1. molybdenum Σ17(530) grain boundary, configuration 2, with one atom removed from the large-volume site and one from the small-volume site: PET-MAD (a learned potential, relaxed ang: 6.5) segregation energy per defect -2.81 eV, boundary energy 1.789 J/m², excess volume 0.172 Å
2. O/Nb(110) (100 L O$_{2}$ at 350 K): kinetic Monte Carlo on BEEF-vdW (VASP) oxygen coverage 1 ML
3. oxygen on Re(0001): r2SCAN (VASP, free layers: 3, k points: 12, layers: 6, spin orbit: False) O adsorption energy at 1/4 ML -3.82 eV, upright O vibration at 1/4 ML 556 cm⁻¹
4. Si diffusion step along Si(0)-Si(II)-O at the Si(001)-SiO$_{2}$ boundary (structure A, entry 23, 2.35 Å Si-Si bond, 139° Si-O-Si angle): PET-MAD (a learned potential) formation energy relative to the atom in crystalline Si 4.56 eV